{"formula": "SnGeSiN4", "sg": "Pm", "case": "under biaxial strain of -3.6% in the (100) plane", "xc": "GGA-PBEsol", "remark": "doubtful", "hole effective mass (harmonic mean over directions) [mₑ]": 2.267}
{"formula": "Cs2Rb2Cl3Br", "sg": "P4mm", "xc": "PBE+D4", "remark": "doubtful", "hole effective mass (harmonic mean over directions) [mₑ]": 1.790}
{"formula": "Bi2IBr", "sg": "Cm", "case": "[100], [010] shear strain component = +1.5%", "xc": "PBE+D3", "hole effective mass (harmonic mean over directions) [mₑ]": 0.525, "ΔE vs. the undeformed cell [meV atom⁻¹]": 0.501, "shearing stress [GPa]": 0.284}
{"formula": "Mg3ZnSi2O8", "sg": "R-3m", "case": "(0001) in-plane biaxial strain of +2.4%, no out-of-plane cell relaxation", "xc": "GGA-PBEsol", "hole effective mass (harmonic mean over directions) [mₑ]": 1.438}
{"formula": "PbAl2HfO6", "sg": "Imm2", "xc": "PW91", "hole effective mass (harmonic mean over directions) [mₑ]": 1.302}
{"formula": "Ge2Sc2S2Te3", "sg": "Cm", "xc": "WC", "remark": "doubtful", "hole effective mass (harmonic mean over directions) [mₑ]": 0.376}
{"formula": "Cs2CuInBr6", "sg": "I4/mmm", "xc": "PBE+D3", "hole effective mass (harmonic mean over directions) [mₑ]": 1.009}
{"formula": "PbLaScO4", "sg": "I4mm", "case": "ε = +3% along [001], all other strain components zero", "xc": "GGA-PBE", "hole effective mass (harmonic mean over directions) [mₑ]": 0.783}
{"formula": "MgSnZn2O4", "sg": "P-42m", "case": "+0.8% uniaxial strain along [001]", "xc": "GGA-PBE", "remark": "doubtful", "hole effective mass (harmonic mean over directions) [mₑ]": 1.707}
{"formula": "GeS", "case": "isolated sheet, in the unit cell of GeSe", "xc": "GGA-PBE", "hole effective mass (harmonic mean over directions) [mₑ]": 1.139}
{"formula": "CsBaBr3", "sg": "Pnma", "xc": "LDA", "hole effective mass (harmonic mean over directions) [mₑ]": 1.519}
{"formula": "Mg3SeTe2", "sg": "P-3m1", "xc": "revPBE", "hole effective mass (harmonic mean over directions) [mₑ]": 0.337}
{"formula": "Pb2Ge3C5", "sg": "C2", "case": "in the unit cell of Pb2Si3C5", "xc": "GGA-PBEsol", "hole effective mass (harmonic mean over directions) [mₑ]": 0.361}
{"formula": "MgO", "sg": "P42/mnm", "xc": "GGA-PBEsol", "hole effective mass (harmonic mean over directions) [mₑ]": 1.937}
{"formula": "BaSrHf2O6", "sg": "Pmm2", "case": "under biaxial strain of +1% in the (100) plane", "xc": "GGA-PBEsol", "remark": "doubtful", "hole effective mass (harmonic mean over directions) [mₑ]": 1.179}
{"formula": "CdHfO3", "sg": "C2/m", "xc": "r²SCAN", "hole effective mass (harmonic mean over directions) [mₑ]": 1.569}
{"formula": "AuCu3O2", "sg": "R-3m", "case": "at 2.5 GPa", "xc": "r2SCAN+D3(BJ)", "hole effective mass (harmonic mean over directions) [mₑ]": 0.443}
{"formula": "La2ScAlO6", "sg": "I4/m", "case": "under biaxial strain of +1% in the (001) plane", "xc": "GGA-PBEsol", "hole effective mass (harmonic mean over directions) [mₑ]": 0.978, "ΔE vs. the undeformed cell [meV atom⁻¹]": 2.119, "average in-plane stress (tensile positive) [GPa]": 3.084}
{"formula": "PbZnSe2", "sg": "P3m1", "xc": "LDA", "hole effective mass (harmonic mean over directions) [mₑ]": 0.428}
{"formula": "HfTiS6", "case": "sheet, -1% biaxial strain in its plane", "xc": "GGA-PBEsol", "hole effective mass (harmonic mean over directions) [mₑ]": 0.390, "ΔE vs. the undeformed cell [meV atom⁻¹]": 2.299, "mean normal membrane stress (tension positive) [N/m]": -1.440}
{"formula": "tetragonal Sr2MgWO6", "case": "+0.8% axial strain in the [001] direction", "xc": "GGA-PBE", "remark": "doubtful", "hole effective mass (harmonic mean over directions) [mₑ]": 1.959}
{"formula": "Pb3Ti2SnO9", "sg": "Pm", "case": "under biaxial strain of +1.5% in the (001) plane", "xc": "LDA+U", "hole effective mass (harmonic mean over directions) [mₑ]": 0.610}
{"formula": "alpha-GeSe", "sg": "Pnma", "xc": "rev-vdW-DF2", "hole effective mass (harmonic mean over directions) [mₑ]": 0.358}
{"formula": "Ba2ScNbO6", "sg": "P4/mmm", "case": "+2% axial strain in the [110] direction", "xc": "r²SCAN", "remark": "doubtful", "hole effective mass (harmonic mean over directions) [mₑ]": 1.666}